Simulation summary

DFT-r2SCAN predicts that δ-NbNi3 (under uniaxial strain of -2% in the [010] direction) has an electronic DOS in a window of about ±0.2 eV centered on the Fermi energy of 0.607 states/eV per atom, a strain energy per atom of 4.850 meV/atom and a uniaxial stress (tension positive) of -6.650 GPa.
DFT (LDA) gives L12 ZnPt3 (Pm-3m, #221) (remark: doubtful) an electronic DOS in a window of about ±0.2 eV centered on the Fermi energy of 0.879 states/eV per atom and an average electron speed at the Fermi level of 4.147 10⁵ m/s.
DFT-HSE06 gives In (indium) (R-3m, #166) an electronic DOS in a window of about ±0.2 eV centered on the Fermi energy of 0.430 states/eV per atom.
DFT-HSE06 gives W4MoAl (P4/mmm) an electronic DOS in a window of about ±0.2 eV centered on the Fermi energy of 0.596 states/eV per atom, a Hill-averaged shear modulus G_H of 106.8 GPa, an E_Hill of 283.9 GPa, an elastic modulus C11 of 397.0 GPa, an elastic modulus C12 of 210.7 GPa and an elastic modulus C13 of 215.8 GPa.